Simulation summary

Crystal	Space group	Case	Functional	Result
CaSnO3	Pnma	-	r2SCAN meta-GGA	lattice thermal conductivity along the most conductive direction at 300 K (r2SCAN) 7.06 W/mK
double perovskite Sr2AlTaO6	Fm-3m	temperature: 300	r2SCAN meta-GGA	lattice thermal conductivity along the most conductive direction at 300 K (r2SCAN) 9.25 W/mK; direction-averaged phonon thermal conductivity of the isotopically pure crystal at 300 K from the Boltzmann transport equation with r2SCAN 9.26 W/mK; four-phonon scattering rate of heat-carrying phonons normalized to their total rate at 300 K (Boltzmann equation, r2SCAN functional) 15.1 %; phonon mean-free-path at a normalised accumulated thermal conductivity of 0.5 at 300 K (Peierls–Boltzmann equation, r²SCAN) 7.2 nm; κ_L along a at 300 K (BTE, r2SCAN) 9.25 W/mK; r2SCAN lattice thermal conductivity κ_L in the b direction at 300 K from the phonon Boltzmann equation 9.25 W/mK
Ca2GeO4	Pnma	-	r2SCAN meta-GGA	lattice thermal conductivity along the most conductive direction at 300 K (r2SCAN) 8.07 W/mK
Y4Zr3O12	P1	temperature: 300	r2SCAN meta-GGA	lattice thermal conductivity along the most conductive direction at 300 K (r2SCAN) 3.68 W/mK; direction-averaged phonon thermal conductivity of the isotopically pure crystal at 300 K from the Boltzmann transport equation with r2SCAN 3.21 W/mK; four-phonon scattering rate of heat-carrying phonons normalized to their total rate at 300 K (Boltzmann equation, r2SCAN functional) 11.3 %; phonon mean-free-path at a normalised accumulated thermal conductivity of 0.5 at 300 K (Peierls–Boltzmann equation, r²SCAN) 30.7 nm; κ_L along a at 300 K (BTE, r2SCAN) 2.98 W/mK; r2SCAN lattice thermal conductivity κ_L in the b direction at 300 K from the phonon Boltzmann equation 3.48 W/mK
ZrPdSn	F-43m	-	r2SCAN meta-GGA	lattice thermal conductivity along the most conductive direction at 300 K (r2SCAN) 15.15 W/mK
β-Ca3Al2N4	-	-	r2SCAN meta-GGA	lattice thermal conductivity along the most conductive direction at 300 K (r2SCAN) 6.64 W/mK
La2MgGeO6	R-3	-	r2SCAN meta-GGA	lattice thermal conductivity along the most conductive direction at 300 K (r2SCAN) 3.90 W/mK
h-yttrium indium oxide	-	-	r2SCAN meta-GGA	lattice thermal conductivity along the most conductive direction at 300 K (r2SCAN) 13.32 W/mK